DFT results

Hf3TiP4 (P3m1) by DFT-LDA → density of states within about 0.2 eV of the Fermi level 0.297 states/eV per atom
CuAg$_{2}$FeO$_{4}$ (P2/m), +6.75% shear strain between [010] and [001] by r2SCAN-L → density of states within about 0.2 eV of the Fermi level 0.514 states/eV per atom, spin polarisation near the Fermi level -22.51 %, largest spin moment on one atom 1.412 μB
W$_{2}$TaHfC$_{4}$ (C2/m), -0.8% biaxial strain in the (001) plane by DFT (r2SCAN) → density of states within about 0.2 eV of the Fermi level 0.195 states/eV per atom, energy relative to the unstrained cell 3.392 meV/atom, mean in-plane stress, positive in tension -6.117 GPa
PdRhAs (P4/nmm), +1.6% uniaxial strain along [100] by DFT (PBEsol) → density of states within about 0.2 eV of the Fermi level 0.149 states/eV per atom, energy relative to the unstrained cell 1.658 meV/atom, uniaxial stress, positive in tension 2.226 GPa
B2 IrAl (Pm-3m), +1.5% biaxial strain in the (111) plane by hybrid DFT (HSE06) (remark: doubtful) → density of states within about 0.2 eV of the Fermi level 0.156 states/eV per atom, mean Fermi velocity 6.286 10⁵ m/s
ordered Sn$_{2}$CTe$_{0.5}$Se$_{0.5}$ (P$\bar{6}$m2), at 9 GPa by DFT-LDA (remark: doubtful) → density of states within about 0.2 eV of the Fermi level 0.371 states/eV per atom
Ga$_{2}$NiRh$_{3}$ (P$\bar{3}$m1), -3% uniaxial strain along [1-100] by BEEF-vdW → density of states within about 0.2 eV of the Fermi level 0.797 states/eV per atom, spin polarisation near the Fermi level -43.66 %, largest spin moment on one atom 0.680 μB
IrAlCo$_{4}$Ti$_{2}$ (P4/mmm) by r2SCAN-L → density of states within about 0.2 eV of the Fermi level 0.643 states/eV per atom
InCoFe (P3m1) by DFT (PBEsol) → density of states within about 0.2 eV of the Fermi level 0.932 states/eV per atom, spin polarisation near the Fermi level -47.30 %, largest spin moment on one atom 2.659 μB, magnetocrystalline anisotropy (positive for an easy axis) 0.032 meV/atom, magnetocrystalline anisotropy per volume (positive for an easy axis) 0.380 MJ/m³, orbital moment of the most magnetic element 0.068 μB
Ge$_{3}$Si$_{2}$C (Cm), at 3 GPa by DFT (r2SCAN) → density of states within about 0.2 eV of the Fermi level 0.063 states/eV per atom
InZrMg (P4/nmm) by DFT (PBEsol) → density of states within about 0.2 eV of the Fermi level 0.646 states/eV per atom
Mn$_{4}$YBaP$_{4}$ (P4/mmm) by DFT-LDA → density of states within about 0.2 eV of the Fermi level 0.878 states/eV per atom, spin polarisation near the Fermi level -15.46 %, largest spin moment on one atom 0.413 μB